| Compound | System | Functional | Result |
|---|---|---|---|
| tetragonal polymorph of Hf0.5Zr0.5O2 (P42/nmc) with 12.5% of its cation sites taken by Y and 12.5% by Nb | cell and ions relaxed to zero stress, single Hf12Zr12Y4Nb4O64 SQS cell | r²SCAN+rVV10 | mean Born effective charge on Y atoms 4.04 e; mean Born effective charge on Hf atoms 5.35 e; mean Born effective charge on Zr atoms 5.43 e; mean Born effective charge on Nb atoms 5.95 e; mean Born effective charge on O atoms -2.65 e |
| ZrO2:Y (Pca2₁, 6.25% cation-site substitution, 1.56% of O sites vacant for charge balance) | (001) thin film under -1% biaxial strain, one quasirandom Zr30Y2O63 supercell | r²SCAN+rVV10 | mean Born effective charge on Y atoms 4.00 e; mean Born effective charge on Zr atoms 5.34 e; mean Born effective charge on O atoms -2.67 e |
| Y-Ta co-doped m-ZrO2 (P21/c), 6.25 cat% Y and 6.25 cat% Ta | in-plane lattice fixed to the polar phase's (001) plane at -2% biaxial strain, most stable orientation of this phase, one Zr28Y2Ta2O64 special quasirandom structure | r²SCAN+rVV10 | mean Born effective charge on Y atoms 4.01 e; mean Born effective charge on Zr atoms 5.32 e; mean Born effective charge on Ta atoms 6.33 e; mean Born effective charge on O atoms -2.65 e |
| polar orthorhombic (Pca21) ZrO2 with Y on 6.25% of the cation sites and Nb on 6.25% of the cation sites | (001) film at -2% biaxial strain, one quasi-random Zr28Y2Nb2O64 cell | r²SCAN+rVV10 | mean Born effective charge on Y atoms 4.05 e; mean Born effective charge on Zr atoms 5.40 e; mean Born effective charge on Nb atoms 6.28 e; mean Born effective charge on O atoms -2.68 e |
| t-Hf0.5Zr0.5O2:Y (P42/nmc) with 12.5% Y on the cation sublattice and 3.12% charge-compensating V_O on the O sublattice | in-plane lattice fixed to the polar phase's (001) plane at -2% biaxial strain, most stable orientation of this phase, one Hf14Zr14Y4O62 special quasirandom structure | r²SCAN+rVV10 | mean Born effective charge on Y atoms 3.97 e; mean Born effective charge on Hf atoms 5.24 e; mean Born effective charge on Zr atoms 5.35 e; mean Born effective charge on O atoms -2.65 e |